Computed values

When the (001) surface of CoPd2 (I4/mmm) (16.6 Å film) is calculated with DFT-PBEsol, the magnetic moment per atom is 0.90 μB/atom. When Co3 Ir3 Ru1 (P63/m, hexagonal) is calculated with PBEsol+DMFT, the highest long-lived on-site d-electron moment in the paramagnetic (PM) phase is 0.452 Bohr magnetons and the largest instantaneous d-shell magnetic moment is 1.569 Bohr magnetons. When Sn_P (site 4 of 5) in Al2 In4 N1 P5 (Pm, monoclinic) (1 out of 10) is calculated with PET-OMat-S (machine-learned potential), the ΔE_sub is 2.04 eV. When the (11-20) surface of Ag2AuIn (P3m1) (6.0 Å film) is calculated with DFT (r2SCAN) (remark: doubtful), the average DOS within approximately ±0.2 eV of the Fermi level is 0.350 states/eV per atom. When Fe1 Ni1 Sn2 V2 (I-42d, tetragonal) is calculated with hybrid DFT (HSE06), the calculated electronic band gap is 0.72 eV. When a neutral F interstitial in In2NAs (P1) (24-atom cell, from the pure elements) is calculated with DFT-PBEsol, the formation enthalpy is -2.60 eV. When a neutral Ba vacancy in BaZnIn6 (P4/mmm) (32-atom cell, from the pure elements) is calculated with hybrid DFT (HSE06) (remark: doubtful: it includes the strain energy of another functional's geometry), the formation enthalpy is 2.81 eV. We ran hybrid DFT (HSE06) on the (111) surface of Sc6Sn2N (Fm-3m) (15.4 Å film) and found that its average DOS within approximately ±0.2 eV of the Fermi level is 0.872 states/eV per atom. When Tl2PdHgCl6 (C2/m) is calculated with MACE-MPA-0 (machine-learned potential), the atomic volume is 33.8 A^3/atom. We ran HISS on a (111) slab of B1 Rh6 Ti2 (Fm-3m, cubic) (film thickness 9.0 Å) and found that its calculated electronic band gap is 0.00 eV. When Sc2MnNiO6 (P21/c) is calculated with r²SCAN+rVV10 (remark: not the ground state), the maximum local spin moment is 2.694 Bohr magnetons. When Vac_Ti⁰ in Au1 Pt1 Ti6 (Pm-3, cubic) (cell size N_atoms = 32) is calculated with MS0, the average DOS within approximately ±0.4 eV of the Fermi level is 1.117 states/eV per atom.